Simulation summary

Within DFT-PBEsol, the (100) facet of tetragonal intermetallic Au₃AgIn₅ (I4̄m2, #119) (6.9 Å film) is found to have an E_surf of 0.7 J/m^2.

The (10-10) surface of NbMnAs (P-62m) (16.7 Å film) was studied in PET-OMat-S (machine-learned potential) (remark: not the ground state), where its E_surf equals 1.7 J/m^2.

The (101̄0) facet of trigonal AsS₂Y₃ (P3̄m1, #164) (10.2 Å film) was studied in DFT-HSE06 (remark: doubtful: it includes the strain energy of another functional's geometry), where its E_surf equals 1.2 J/m^2.

Within DFT-HSE06, the (100) facet of tetragonal copper phosphide (Cu₈P) (I4/mmm, #139) (11.3 Å film) (remark: doubtful: it includes the strain energy of another functional's geometry) is found to have an E_surf of 1.3 J/m^2.

The (010) facet of orthorhombic intermetallic BaMg₅Ga₂ (Immm, #71) (12.2 Å film) was studied in DFT-r2SCAN, where its E_surf equals 0.7 J/m^2.

Within DFT-r2SCAN, the (110) facet of cubic AgAt (F4̄3m, #216) (14.1 Å film) is found to have an E_surf of 0.1 J/m^2.

The (100) facet of tetragonal zirconium manganese phosphide (ZrMn₂P₂) (I4/mmm, #139) (5.7 Å film) was studied in DFT-PBEsol, where its E_surf equals 2.7 J/m^2.

Within DFT-HSE06, the (112̄0) facet of rhombohedral ordered InP₀.₂₅Sb₀.₇₅ (R3m, #160) (11.2 Å film) (remark: doubtful: it includes the strain energy of another functional's geometry) is found to have an E_surf of 0.4 J/m^2.